Computed values

crystal & space group & case & theory & remark & result \\
\hline
wurtzite GaN & P63mc & interstitial titanium (Ti_i), net spin moment: 1 μB for charge +3, 2 μB for charge +2 & DD-r2SCAN + one-dimensional multiphonon theory with HSE06 coupling & one vibration describes it poorly; from an extrapolated curve; depends on where the coupling is taken; such values missed their lab check badly, and real capture can be far faster & electron-capture cross section of the +3 charge state at 300 K, direct multiphonon process 4.1e-15 cm² \\
beta-Si3N4 & P63/m & substitutional chromium impurity at the silicon site (Cr_Si), net spin moment: 1 μB for charge +1, 2 μB for charge 0 & HSE06 + one-dimensional multiphonon theory & such values missed their lab check badly, and real capture can be far faster & direct multiphonon-emission cross section for valence-band hole capture at 300 K, q = 0 3.1e-17 cm²; direct multiphonon-emission cross section for valence-band hole capture at 150 K, q = 0 4.6e-17 cm²; direct multiphonon-emission cross section for valence-band hole capture at 450 K, q = 0 2.4e-17 cm²; nonradiative hole capture coefficient at 300 K, direct multiphonon emission, for a centre initially in charge state 0 3.6e-10 cm³/s; apparent activation energy Eσ for hole capture at charge 0, from the cross-section near 300 K -0.02 eV \\
monoclinic HfO2 & P21/c & interstitial B, net spin 1 μB at charge -2 and 0 μB at charge -3, in a metastable form at charge -3 & r2SCAN + one-dimensional multiphonon theory with HSE06 coupling & one charge is never the lowest (negative U); such values missed their lab check badly, and real capture can be far faster & electron-capture cross section of the -2 charge state at 300 K, direct multiphonon process 1e-19 cm² \\
4H-SiC & - & arsenic–vacancy complex (As_Si–V_C), C(h) and Si(h) sites, M = 1 μB (q = +2) and 0 μB (q = +1) & r2SCAN + one-dimensional multiphonon theory with HSE06 coupling & other routes probably dominate; depends on where the coupling is taken; such values missed their lab check badly, and real capture can be far faster & direct multiphonon-emission cross section for valence-band hole capture at 300 K, q = +1 1.2e-19 cm² \\
monoclinic Ga2O3 & - & substitutional tungsten impurity at the gallium site (W_Ga), Ga site, CN = 6 (O), d_avg = 2.00 Å, M = 1 μB (q = +2), 2 μB (q = +1) & HSE06 + one-dimensional multiphonon theory & the carrier changes its orbital on the way; from an extrapolated curve; other routes probably dominate; such values missed their lab check badly, and real capture can be far faster & electron-capture cross section of the +2 charge state at 300 K, direct multiphonon process 1.8e-15 cm²; electron-capture cross section of the +2 charge state at 150 K, direct multiphonon process 3.6e-15 cm²; electron-capture cross section of the +2 charge state at 450 K, direct multiphonon process 1.1e-15 cm²; electron capture coefficient Cn at 300 K by direct multiphonon capture, initial charge state +2 4e-08 cm³/s; thermal activation energy of σn near 300 K, electron capture at q = +2 -0.03 eV \\
monoclinic InGaZnO4 & P2/m & substitutional osmium impurity at the gallium site (Os_Ga), cation-ordered structure, total magnetic moment 2 μB for q = +1 and 3 μB for q = 0 & HSE06 + one-dimensional multiphonon theory & a lower electronic state was found; other routes probably dominate; near or past the s-wave limit, so it only shows fast capture; such values missed their lab check badly, and real capture can be far faster & electron-capture cross section of the +1 charge state at 300 K, direct multiphonon process 2.9e-16 cm²; electron-capture cross section of the +1 charge state at 150 K, direct multiphonon process 7.4e-18 cm²; electron-capture cross section of the +1 charge state at 450 K, direct multiphonon process 1.5e-15 cm²; electron capture coefficient Cn at 300 K by direct multiphonon capture, initial charge state +1 6.8e-09 cm³/s; thermal activation energy of σn near 300 K, electron capture at q = +1 0.12 eV \\